Simulation summary

With HSE06, we obtain for Zr on Sn's site in α-SnO (P4/nmm) (remark: this charge state isn't settled) a nearest-neighbour Zr–O distance, charge state +2 of 2.03 Å, a displacement of Zr from the lattice site in charge state +2 of 0.16 Å, a nearest-neighbour Zr–O distance, charge state +1 of 2.05 Å and a displacement of Zr from the lattice site in charge state +1 of 0.23 Å.
Calculations on a surface Hf atom (bonded to 6 O, and to Br of the adsorbate; 2.0 Å below the adsorbate-free surface's top heavy atom) beside reacted HBr (split into Br (on Hf) and H (on O)) on hydroxylated monoclinic HfO₂(1̄11) surface (2.3 terminal OH/nm², 2.3 bridging OH/nm²) (adsorbate coverage of 0.76 per nm²) with PBEsol ΔSCF on r2SCAN+rVV10 geometries (remark: its lab check passed, but had no case like this; its calibration, in a metal, may not carry over; other products may be lower; less sure for a transition metal in a compound) yield a binding energy E_b of the hafnium 4f7/2 level with respect to the vacuum level of the surface without adsorbates (calibrated to one measured line) of 21.11 eV.